Beᵢ in anatase (titanium dioxide) (in the lowest form on its migration path) was studied in DFT-HSE06 (remark: not checked against measurements), where its relaxation volume in charge state +2 with the Fermi level at the valence band maximum equals 4.5 Å³ and its relaxation volume in charge state +2 with the Fermi level at the conduction band minimum equals 4.1 Å³.
A Sb atom (in C6H18BiClSbSi2; bonded to 2 Si and Bi) of the adsorbed product of the step O-BiCl2* + Sb(SiMe3)3 → O-BiCl(Sb(SiMe3)2)* + SiMe3Cl (earlier: BiCl3 binds at O-H and loses Cl as HCl) on α-cristobalite SiO2(101) with 4.9 single silanols per nm² (coverage 0.61 per nm²) was studied in PBEsol ΔSCF on r2SCAN+rVV10 geometries (remark: its lab check passed, but had no case like this; its calibration, in a metal, may not carry over; the product may have lower forms; less sure, as electrons probably drifted into a level that the hole pulls down), where its Sb 3d5/2 binding energy (referenced to the vacuum level of the adsorbate-free surface, calibrated to one measured line) equals 533.23 eV.
The removal of one surface atom as H2O(g) on SrO-terminated tetragonal SrTiO₃(001), hydroxylated and reconstructed, with bridging OH (two Sr each) and lattice OH, plus 0.8 adsorbed HCl per nm² (1.21 nm² cell) was studied in RPBE//r2SCAN+rVV10 (remark: not checked against measurements; a rebuilt layer, which a real surface needn't reach; an upper bound), where its lowest removal energy found among the sites, with any ligands supplied by the surface equals 0.49 eV.
the transfer of one hydrogen atom from HCOOH* to the surface, leaving HCOO*, on Ru(0001) initially covered with 1.3 Cp rings/nm² (1.59 nm² cell) was studied in RPBE//rev-vdW-DF2 (remark: the clean surface's cell may differ in width), where its transition-state destabilisation relative to the clean surface, both energies referenced to the gas (positive = less stable) equals -0.03 eV.